{"formula": "Mn2FeB2", "sg": "P4/mbm", "xc": "PBEsol+DMFT", "largest screened d-shell local moment in the paramagnetic phase [μB]": 1.277, "largest instantaneous d-shell magnetic moment [μB]": 2.271}
{"formula": "Y2RhSn (010)", "sg": "P21/m", "case": "7.7 Å thick layer", "xc": "r2SCAN+SOC", "calculated bandgap energy [eV]": 0.0}
{"formula": "Sn2HgO2Cl2", "sg": "C2/m", "xc": "DFT (PBEsol)", "bulk modulus [GPa]": 26}
{"formula": "Be2Cu4SiGeSe8", "sg": "Imm2", "xc": "PET-OMAD-S (machine-learned potential)", "G_VRH [GPa]": 28.68, "VRH Young's modulus [GPa]": 75.47, "Γ-point frequency of the computational cell's topmost phonon branch [cm^-1]": 531.2, "E_mix (ref. BeCu2SiSe4 and BeCu2GeSe4, both Amm2) [meV atom⁻¹]": -2.154, "VRH Poisson's ratio": 0.316, "vL (polycrystal) [km s⁻¹]": 4.487}
{"formula": "ZrHg", "sg": "P4/mmm", "xc": "DFT (r2SCAN)", "cell parameter a [Å]": 3.155, "lattice parameter c [Å]": 4.257, "expt.": "a = 3.15, c = 4.17 Å (tetragonal, AuCu type)"}
{"formula": "Pb4S3Te", "sg": "Fmmm", "xc": "PET-OMat-S (machine-learned potential)", "atomic volume [Å3/atom]": 29}
{"formula": "Ti3Nb2C4 (001)", "sg": "C2/m", "case": "13.1 Å thick layer", "xc": "DFT (PBEsol)", "vacuum work function [eV]": 3.5}
{"formula": "RbKZn2P2", "sg": "P-3m1", "xc": "HSE12", "calculated bandgap energy [eV]": 1.8}
{"formula": "NiAgCu2Al6", "sg": "P3m1", "case": "Mn replacing Ni, 1/4 substitution", "xc": "DFT (r2SCAN)", "energy of substitution [eV]": 1.0}
{"formula": "Ti3Ni2Au3", "sg": "P-62m", "case": "Sc replacing Ti, 1/9 substitution", "xc": "r2SCAN+rVV10", "energy of substitution [eV]": -0.7}
{"formula": "Yb2Sn", "sg": "P63/mmc", "case": "neutral Xe interstitial defect, 36-atom simulation cell, Sn-rich chemical potentials", "xc": "r2SCAN-L", "remark": "doubtful: it includes the strain energy of another functional's geometry", "E_form [eV]": 4.6}
{"formula": "B7P4AsSb2", "sg": "Cm", "case": "neutral B vacancy (site 5 of 7), 28-atom cell, from the pure elements", "xc": "DFT (r2SCAN)", "remark": "doubtful", "E_form [eV]": 1.9}
{"formula": "La6GeTe3S2", "sg": "C2/m", "case": "(010) surface, 12.9 Å film", "xc": "DFT (PBEsol)", "density of electronic states g(E) within roughly 0.2 eV on either side of the Fermi level [states/eV per atom]": 0.539}
{"formula": "Cd2SSe", "sg": "Pmm2", "case": "Hg replacing Cd (site 5 of 6), 1/16 substitution", "xc": "PET-OMat-S (machine-learned potential)", "energy of substitution [eV]": 1.0}
{"formula": "ScPdCuSn (110)", "sg": "F-43m", "case": "4.5 Å thick layer", "xc": "BLYP", "density of electronic states g(E) within roughly 0.2 eV on either side of the Fermi level [states/eV per atom]": 0.662}
{"formula": "TiNbMnRu (110)", "sg": "F-43m", "case": "6.5 Å thick layer", "xc": "r2SCAN+rVV10", "remark": "doubtful", "density of electronic states g(E) within roughly 0.2 eV on either side of the Fermi level [states/eV per atom]": 0.780, "spin polarization near EF [%]": -26.82, "maximum local spin moment [μB]": 3.588}
{"formula": "Pd3Au3Ga2", "sg": "P-62m", "case": "Li replacing Pd, 1/9 substitution", "xc": "DFT (PBEsol)", "energy of substitution [eV]": -0.2}
{"formula": "BiGaO3", "sg": "Pnma", "xc": "SevenNet-0 (machine-learned potential)", "G_VRH [GPa]": 63.06, "VRH Young's modulus [GPa]": 166.8, "VRH Poisson's ratio": 0.323, "vL (polycrystal) [km s⁻¹]": 5.181, "polycrystalline shear wave velocity [km s⁻¹]": 2.649, "Debye characteristic temperature from elastic data [K]": 385.1}
{"formula": "Zn4AlIn3N4O4", "sg": "P1", "xc": "DFT (r2SCAN)", "theoretical density [g/cm^3]": 5.992, "average nearest-neighbor distance ⟨dNN⟩ [Å]": 1.971, "cell parameter a [Å]": 5.400, "lattice parameter b [Å]": 5.792, "lattice parameter c [Å]": 6.672, "average nearest-neighbor distance around Al (CN = 4) [Å]": 1.876}
{"formula": "CaPt2AlSi (100)", "sg": "P4/nmm", "case": "12.4 Å thick layer", "xc": "r2SCAN+SOC", "remark": "doubtful: it includes the strain energy of another functional's geometry", "γ_surf [J/m^2]": 1.2}
{"formula": "HfNb2Sb (001)", "sg": "Cmcm", "case": "5.3 Å thick layer", "xc": "DFT (r2SCAN)", "average nearest-neighbor distance ⟨dNN⟩ [Å]": 2.781, "film thickness (nucleus to nucleus) [Å]": 4.303, "shortest interatomic contact [Å]": 2.710}
{"formula": "V3Mn2ReCo3Pt3", "sg": "P-1", "xc": "vdW-DF2", "remark": "doubtful: it includes the strain energy of another functional's geometry", "ΔEf [eV/atom]": -0.2}
{"formula": "Sr3GeO", "sg": "Imma", "case": "As replacing Ge, 1/8 substitution", "xc": "hybrid DFT (HSE06)", "remark": "doubtful", "calculated largest gap near EF [eV]": 0.582, "total magnetic moment per cell [μB]": 0.500, "maximum local spin moment [μB]": 0.018}
{"formula": "PtO2", "sg": "Pa-3", "case": "(001) surface, 4.9 Å film", "xc": "vdW-DF3-opt2", "vacuum work function [eV]": 6.7}
{"formula": "LaCoNiAs2", "sg": "I-4m2", "xc": "HISS", "magnetic moment [Bohr magnetons per atom]": 0.3}
{"formula": "Hf2Ti4In3", "sg": "C2/m", "case": "(100) surface, 13.8 Å film", "xc": "DFT (r2SCAN)", "vacuum work function [eV]": 3.9}
{"formula": "RbNa2Au3Sb2", "sg": "R-3m", "xc": "DFT (PBEsol)", "atomic volume [Å3/atom]": 26}
{"formula": "Ag5Cu", "sg": "Amm2", "xc": "DFT (r2SCAN)", "cell parameter a [Å]": 4.660, "lattice parameter b [Å]": 2.879, "lattice parameter c [Å]": 14.69, "theoretical density [g/cm^3]": 10.16, "average nearest-neighbor distance ⟨dNN⟩ [Å]": 2.786, "average nearest-neighbor distance around Ag (CN = 12) [Å]": 2.860}
{"formula": "Mg5Pd6Sn", "sg": "P2/m", "xc": "SevenNet-0 (machine-learned potential)", "remark": "doubtful", "ΔEf [eV/atom]": -0.7}
{"formula": "BaCa3Se4 (110)", "sg": "P4/mmm", "case": "9.2 Å thick layer", "xc": "rev-vdW-DF2", "ionization potential [eV]": 4.5}
{"formula": "Y4SnC2Bi (11-20)", "sg": "P-6m2", "case": "9.0 Å thick layer", "xc": "HISS", "vacuum work function [eV]": 2.6}
{"formula": "RuNi2Cu2", "sg": "R-3m", "xc": "hybrid DFT (HSE06)", "calculated bandgap energy [eV]": 0.0}